Task: estimate the DFT-PBE result for neutral Si on the Ge site (site 1 of 3) in Si2CGe in P3m1, trigonal (36-atom cell).
Answer: density of states within about 0.4 eV of the Fermi energy 0.190 states/eV per atom

Task: estimate the DFT-PBE result for BaPbGe2O6 in P4/mmm, tetragonal.
Answer: density of states within about 0.4 eV of the Fermi energy 0.044 states/eV per atom

Task: estimate the optB88-vdW result for NbWIr2O8 in Cmmm.
Answer: density of states within about 0.4 eV of the Fermi energy 0.319 states/eV per atom

Q: What does DFT (LDA) give for a neutral C vacancy (site 1 of 3) in Ta3Nb2C5 in C2/m (30-atom cell)?
A: The density of states within about 0.4 eV of the Fermi energy is 0.348 states/eV per atom.

Task: estimate the DFT (LDA) result for TaW2N3 in P-6m2, hexagonal.
Answer: density of states within about 0.4 eV of the Fermi energy 0.450 states/eV per atom

Q: What does DFT-PBEsol give for Ru2RhCoAl4 in P4/mmm, tetragonal?
A: The density of states within about 0.4 eV of the Fermi energy is 0.479 states/eV per atom.

Task: estimate the DFT (r2SCAN) result for CsCl-type SrCd.
Answer: density of states within about 0.4 eV of the Fermi energy 0.701 states/eV per atom

Q: What does DFT-PBE give for HfW3Al2C2 in P3m1, trigonal?
A: The density of states within about 0.4 eV of the Fermi energy is 0.426 states/eV per atom.